Simulation summary

crystal & system & functional & remark & result \\
\hline
unsupported (111) nanosheet of 5 cation layers taken from the cubic P-43m polymorph of HfO2 & with 1 HF taken up on each face per 44 Å² cell & LDA on r²SCAN+rVV10 geometries & not checked against measurements; the film left that phase as it relaxed, and what it became depends on the search; sensitive to the arrangement of H & abs. face-to-face vacuum-level offset 0.00 eV \\
free-standing ZrO2 slab (parent phase: tetragonal P42/nmc, orientation: (100), cation layers: 8) & indexed on a 3.6 × 3.6 × 5.2 Å cell, with 1 × (O replaced by NH) on each face per 37 Å² cell & r²SCAN on r²SCAN+rVV10 geometries & not checked against measurements; it may have no barrier to the lower form; sensitive to the arrangement of H; only metastable & abs. face-to-face vacuum-level offset 0.00 eV \\
slab model of the monoclinic Hf0.5Zr0.5O2 (001) surface (P21/c, free-standing, 6 cation layers) & Hf and Zr in alternate planes, with 2 × (O replaced by NH) on each face per 27 Å² cell & HSE06 on r²SCAN+rVV10 geometries & not checked against measurements; sensitive to the arrangement of H & abs. face-to-face vacuum-level offset 0.44 eV; ionisation energy change ΔIE from the bare film (bulk band-edge reference, two-face average) -1.73 eV \\